Calculated properties

Q: What does GGA-PBEsol give for Ge3 Si1 Sn2 (#8)?
A: The transverse sound velocity vt of the polycrystalline aggregate is 2.715 km/s and the Debye temperature (elastic) is 302.7 K.

Task: estimate the GGA-PBEsol result for Al1 B3 Ga1 N5 (#160) (remark: without LO-TO splitting).
Answer: highest optical phonon frequency at Γ 1217 cm⁻¹

Q: What does r²SCAN give for ferroelectric LiTaO3 (R3c) (+1.5% biaxial strain in the (0001) plane)?
A: The relative change in the (0001) interplanar spacing is -0.917 %.

Task: estimate the vdW-DF3-opt2 result for GaAl2As3 (Pmn21).
Answer: computed electronic band gap 1.26 eV

Q: What does r²SCAN give for Pb5 Se1 Te4 (#12) (biaxially strained by +2% in the (010) plane)?
A: The computed electronic band gap is 0.87 eV.

Q: What does GGA-PBEsol give for GaBP2 (Cm)?
A: The average electronic part of the relative permittivity is 10.89 and the mean long-wavelength refractive index is 3.300.

Task: estimate the HSE result for Pb4 Se1 Sn1 Te4 (#12) (uniaxial strain ε = -1% along [001]).
Answer: lattice parameter along the a axis 15.05 Å, b-axis lattice constant 4.550 Å, c-axis length 11.00 Å, density ρ 7.762 g/cm3, mean nearest-neighbor separation 3.142 Å and d_min(Sn–first shell) 3.165 Å

Task: estimate the HSE result for ScAl3Ga2N6 (P3m1).
Answer: lowest Γ-point phonon frequency excluding acoustic modes (imaginary reported as negative) 77.77 cm⁻¹

Task: estimate the HSE03 result for Hf1 Nb1 O4 (#119) (16 GPa).
Answer: density of electronic states g(E) within roughly 0.2 eV on either side of the Fermi level 0.496 states/eV per atom

Task: estimate the GGA-PBEsol result for Mn1 Pt1 (#221) (remark: not the ground state).
Answer: density of electronic states g(E) within roughly 0.2 eV on either side of the Fermi level 0.609 states/eV per atom, average vF 5.706 10⁵ m/s, degree of spin polarisation around EF -40.13 % and maximum spin magnetic moment on a single atom 3.904 Bohr magnetons
When Mn1 Pt1 (P4/mmm) is measured, the ordered moment is 4.3 μB (for Mn, atomically ordered).

Task: estimate the GGA-PBEsol result for Ga1 Ge2 Sb1 (#122) (3 GPa).
Answer: V/N 24.7 Å3/atom

Task: estimate the GGA-PBEsol result for Ga1 Ir3 Ti2 (#123).
Answer: lowest Γ-point phonon frequency excluding acoustic modes (imaginary reported as negative) 85.53 cm⁻¹